Computed values

Compound & Symmetry & Case & Method & Remark & Result \\
\hline
orthorhombic CrIrTe & No. 63 & - & PBEsol+DMFT & - & max. long-lived d moment (PM state) 0.247 μB; max. instantaneous d moment 2.005 μB; QP mass enhancement 1.246 \\
orthorhombic TiGe & No. 71 & - & LDA & - & density of electronic states g(E) within roughly 0.2 eV on either side of the Fermi level 0.850 states/eV per atom \\
Ge3SSeTe4 & P3m1, #156 & - & rev-vdW-DF2 & - & density of electronic states g(E) within roughly 0.2 eV on either side of the Fermi level 0.661 states/eV per atom \\
monoclinic HfTiTe$_4$ & No. 10 & P = 1.5 GPa & r2SCAN+D3(BJ) & - & lowest zone-centre optic mode frequency (negative when imaginary) 78.30 1/cm \\
cubic MnFe$_3$ & No. 221 & - & LDA & - & density of electronic states g(E) within roughly 0.2 eV on either side of the Fermi level 2.466 states/eV per atom; Fermi-surface average of v$_F$ 1.843 10⁵ m/s; near-E$_F$ spin polarization 3.24 %; maximum local spin moment 2.113 μB \\
tetragonal Sc$_2$CoAg & No. 123 & P = 1.5 GPa & LDA & - & average volume per atom 16.1 Å3/atom \\
tetragonal Y$_4$Ti$_4$SiGe$_3$ & No. 107 & - & r²SCAN & - & formation energy per atom -0.78 eV per atom \\
monoclinic PtTlF$_6$ & No. 12 & - & rVV10 & doubtful: it relaxed to a cell whose proportions differ from the given one's by over 8% & average volume per atom 14.1 Å3/atom \\
tetragonal MgZrGa$_2$ & No. 123 & - & r²SCAN & - & a-axis lattice constant 4.218 angstrom; cell parameter along the c axis 4.000 angstrom; crystal density 5.948 g cm⁻³; average nearest-neighbor distance ⟨d$_{NN}$⟩ 2.907 angstrom \\
Pb4Ge3Sn & R3m & - & GGA-PBEsol & - & lowest zone-centre optic mode frequency (negative when imaginary) 16.86 1/cm \\
orthorhombic WZr$_3$C$_4$ & No. 38 & - & TM & - & average volume per atom 15.3 Å3/atom \\
rhombohedral Ti$_2$InN & No. 166 & lattice fixed to that of Hf$_2$InN & HSE & - & lowest zone-centre optic mode frequency (negative when imaginary) 67.21 1/cm \\